## Mg15SnTe16 (I-43m)
r²SCAN results
density: 3.80 g/cm³
energy above competing phases: 29 meV/atom
cohesive energy: 3.02 eV/atom

## KNi10Si5 (P4/m)
r²SCAN results
density: 5.75 g/cm³
energy above competing phases: 190 meV/atom
cohesive energy: 4.73 eV/atom
states at Fermi level: 0.38 per eV per atom

## Hf8C5 (R-3m)
r²SCAN results
density: 12.48 g/cm³
energy above competing phases: 26 meV/atom
cohesive energy: 7.71 eV/atom
states at Fermi level: 0.30 per eV per atom

## SiSe (P21/c)
r²SCAN+rVV10 results
density: 3.63 g/cm³
energy above competing phases: 47 meV/atom
cohesive energy: 4.09 eV/atom

## Ba8Sr8Ca7GdMo8O47N (P1)
r²SCAN results
density: 5.44 g/cm³
energy above competing phases: 18 meV/atom
cohesive energy: 5.81 eV/atom

## Pr2SnS5 (Pbam)
r²SCAN results
density: 5.19 g/cm³
energy above competing phases: -19 meV/atom
experiment: density = 5.382 g/cm³ (orthorhombic, from X-ray cell)

## Pr2SeS2 (Pnma)
r²SCAN+rVV10 results
density: 5.63 g/cm³

## Ag2BeSiSe4 (Pc)
r²SCAN+rVV10 results
density: 5.33 g/cm³
energy above competing phases: 24 meV/atom
cohesive energy: 3.69 eV/atom

## CsLi2Bi (R-3m)
r²SCAN+rVV10 results
density: 4.46 g/cm³
energy above competing phases: 76 meV/atom
cohesive energy: 2.18 eV/atom
states at Fermi level: 0.01 per eV per atom

## Ca5IrIn2 (I4/mcm)
r²SCAN results
density: 4.43 g/cm³
energy above competing phases: 43 meV/atom
cohesive energy: 3.22 eV/atom
states at Fermi level: 0.50 per eV per atom

## Sn(AsF6)2 (P213)
r²SCAN results
density: 3.95 g/cm³
cohesive energy: 3.58 eV/atom

## NiTi13O28 (C2/m)
r²SCAN+U results
density: 4.32 g/cm³

## ordered Cd0.6Zn0.4Te0.2Se0.8 (Imm2)
r²SCAN+rVV10 results
density: 5.64 g/cm³
energy above competing phases: 29 meV/atom
cohesive energy: 2.76 eV/atom

## Ni5Zn4Ge2 (Immm)
r²SCAN results
density: 8.46 g/cm³
energy above competing phases: 31 meV/atom
cohesive energy: 3.57 eV/atom
states at Fermi level: 0.45 per eV per atom

## ordered BiSbTe0.5Se2.5 (P2/m)
r²SCAN+rVV10 results
density: 6.76 g/cm³
energy above competing phases: 33 meV/atom
cohesive energy: 2.98 eV/atom

## Sc4Zr9S24 (C2/m)
r²SCAN+rVV10 results
density: 3.49 g/cm³
energy above competing phases: 14 meV/atom
cohesive energy: 5.80 eV/atom

## V2Mo2O11 (Pmmn)
r²SCAN results
density: 3.86 g/cm³
energy above competing phases: 36 meV/atom
cohesive energy: 5.68 eV/atom

## Ti4Ni2Pt3 (Cmmm)
r²SCAN results
density: 11.45 g/cm³
energy above competing phases: 43 meV/atom
cohesive energy: 5.79 eV/atom
states at Fermi level: 0.61 per eV per atom

## BeZnGe2As4 (I-4)
r²SCAN results
density: 5.10 g/cm³
energy above competing phases: 9 meV/atom
cohesive energy: 3.29 eV/atom

## Zr32BC24N7 (P4/mmm)
PBEsol results
density: 6.85 g/cm³
energy above competing phases: 17 meV/atom
states at Fermi level: 0.20 per eV per atom

## Ni11CuIn2AlTe2 (I4mm)
r²SCAN results
density: 8.66 g/cm³
energy above competing phases: 63 meV/atom
cohesive energy: 4.15 eV/atom
states at Fermi level: 0.51 per eV per atom

## TaTe2 (Cmc21)
optB86b-vdW results
density: 9.09 g/cm³
energy above competing phases: 6 meV/atom
states at Fermi level: 0.35 per eV per atom
experiment: TaTe2 (phase not stated): density = 9.4 g/cm³ (monoclinic)

## K3TlPt2Te4 (C2)
r²SCAN+rVV10 results
density: 6.47 g/cm³
energy above competing phases: 15 meV/atom
cohesive energy: 3.50 eV/atom

## KC5 (Pmmm)
r²SCAN results
density: 2.28 g/cm³
energy above competing phases: 36 meV/atom
cohesive energy: 6.50 eV/atom
states at Fermi level: 0.26 per eV per atom